Calculated properties

Calculations on the fifth transition state in the aqueous cleavage of the Si-N bond of Si(NH2)2(OH)-NHSiH3 (a cluster model of silicon nitride) by OH⁻ (6 further explicit waters, etchant at 1 mol/L, associative path; at this point: Si-N breaks and H transfer) with ωB97M-V/SMD//B3LYP-D4 yield a Si-N Wiberg bond order (bond to the leaving group) of 0.20, an intrinsic atomic orbital charge on the central Si of 1.77 e and an intrinsic atomic orbital charge on the leaving N of -0.97 e.